Computed values

Q: What does r2SCAN+rVV10 give for the reaction Si-C + HBr → Si-Br + H-C of one molecule with one Si-C bond in a-SiCN:H with 39 at.% H (modeled as Si₃₆N₂₂C₂₈H₅₄) (at one 1.87 Å bond picked as typical, with the attacked Si bonded to 1 N and 3 C, and the leaving C to 2 H and 2 Si at angles of 105°, 113° and 117° to the bond) (remark: not checked against measurements; the glass is a bond-switching model)?
A: The energy of the pre-reaction complex relative to the gas-phase molecule and the bare glass is -0.44 eV.

Q: What does rev-vdW-DF2 on r2SCAN+rVV10 geometries give for the reaction Si-C + HF → Si-F + H-C of one molecule with one Si-C bond in organosilicate glass (SiCOH) with 25% of its bridges as Si-CH₂-Si (Si₃₂C₁₆O₄₈H₃₂ model) (at one 1.85 Å bond picked as typical, with the attacked Si bonded to 2 O and 2 C, and the leaving C to 2 H and 2 Si at angles of 105°, 109° and 118° to the bond) (remark: not checked against measurements; the glass is a bond-switching model)?
A: The energy of the pre-reaction complex relative to the gas-phase molecule and the bare glass is -0.49 eV.